Simulation summary

Task: estimate the RPBE//r²SCAN+rVV10 result for the reaction SiHCl3(g) → SiHCl2* + Cl* (dissociative adsorption) at the two atoms of one dimer (bare Si and bare Si) on otherwise H-covered Si0.5Ge0.5(001)-2×1, strained to the lattice of Si (−2.0%) (2.36 nm² cell) (remark: r2SCAN+rVV10 missed its lab check on barriers; one random arrangement of the alloy).
Answer: energy barrier measured from the adsorbed state 0.20 eV, transition-state energy relative to the separated reactants 0.49 eV, energy barrier of the reverse step 1.88 eV and overall activation energy, largest rise from any state to a later one 0.49 eV

Task: estimate the r²SCAN+rVV10 result for the reaction O-H* + Si(OMe)4 → O-Si(OMe)3* + MeOH (first ligand exchange) on a-SiO$_{2}$ with 4.1 OH/nm² (lateral cell area of 1.45 nm²) (remark: this method missed its lab check on barriers; a higher saddle may lie on the way; one patch of a glass that a learned potential made).
Answer: energy barrier measured from the adsorbed state 1.25 eV, transition-state energy relative to the separated reactants -0.02 eV and activation energy of the reverse reaction starting from the adsorbed products 0.88 eV

Task: estimate the r²SCAN+rVV10 result for the etch step (*Si)3SiH + H2O(g) + H2O(g) → (*Si)2SiH(OH) + *SiH + H2O(g) (H2O breaking the Si-Si back bond, with a second H2O as the proton's relay) on Si(111), with one H on each top Si atom (1.15 nm² cell) (remark: this method missed its lab check on barriers).
Answer: energy barrier from the adsorbed state 2.23 eV, transition-state energy relative to the separated reactants 1.74 eV and E$_{a}$,rev (from the adsorbed products) 2.01 eV

Task: estimate the optB88-vdW//r²SCAN+rVV10 result for the reaction NH2* + MeSO3H → O3SMe* + NH3 (MeSO3H = methanesulfonic acid) on a-Si$_{3}$N$_{4}$ with 4.3 NH$_{2}$/nm² and 4.3 NH/nm² (slab cell with a surface area of 1.16 nm²) (remark: r2SCAN+rVV10 missed its lab check on barriers; its edge-sharing tetrahedra may be unusually reactive; one patch of a glass that a learned potential made; the slab has a lower form).
Answer: reaction barrier from the adsorbed state 0.44 eV, transition-state energy relative to the separated reactants -0.65 eV and highest barrier measured from an on-path minimum 0.59 eV